DFT results

At the r2SCAN+rVV10 level, an unsupported 8-cation-layer ZrO2 (110) slab cleaved from the monoclinic P21/c phase (clean slab with optimized in-plane lattice vectors, areas as cleaved) (remark: not checked against measurements) shows a cation Bader charge averaged over cation layer 1 on both sides (layer 1 = outermost) of 2.60 e, a cation Bader charge averaged over cation layer 2 on both sides (layer 1 = outermost) of 2.65 e, a cation Bader charge averaged over cation layer 3 on both sides (layer 1 = outermost) of 2.67 e and a cation Bader charge averaged over cation layer 4 on both sides (layer 1 = outermost) of 2.67 e.
At the r2SCAN+rVV10 level, an unsupported 5-cation-layer HfO2 (-111) slab cleaved from the monoclinic P21/c phase (both surfaces substituted, each with 1 × (3 O → 2 N) per 44 Å²) (remark: not checked against measurements) shows a cation Bader charge averaged over cation layer 1 on both sides (layer 1 = outermost) of 2.51 e, a cation Bader charge averaged over cation layer 2 on both sides (layer 1 = outermost) of 2.65 e and a cation Bader charge averaged over cation layer 3 on both sides (layer 1 = outermost) of 2.66 e.
According to r2SCAN+rVV10, a freestanding (100)-oriented Hf0.5Zr0.5O2 thin film 6 cation layers thick, cut from the ferroelectric orthorhombic Pca2_1 phase (polar axis along c, alternating Hf and Zr planes, 2 NH3 adsorbed per 26 Å² surface cell on each side) (remark: not checked against measurements) has a cation Bader charge averaged over cation layer 1 (layer 1 at the positive polar face) of 2.62 e, a cation Bader charge averaged over cation layer 2 (layer 1 at the positive polar face) of 2.66 e, a cation Bader charge averaged over cation layer 3 (layer 1 at the positive polar face) of 2.67 e, a cation Bader charge averaged over cation layer 4 (layer 1 at the positive polar face) of 2.67 e, a cation Bader charge averaged over cation layer 5 (layer 1 at the positive polar face) of 2.67 e and a cation Bader charge averaged over cation layer 6 (layer 1 at the positive polar face) of 2.62 e.